Simulation summary

Compound & Space group & Method & Result \\
\hline
Ni4Cu5 & I4/mmm & r²SCAN & states at the Fermi level per eV per atom of its element (Ni 3d) 1.40; states at the Fermi level per eV per atom of its element (Cu 3d) 0.17 \\
Ca5Ag3 & P63/mcm & r²SCAN & states at the Fermi level per eV per atom of its element (Ca 3d) 0.49; states at the Fermi level per eV per atom of its element (Ag 4d) 0.024 \\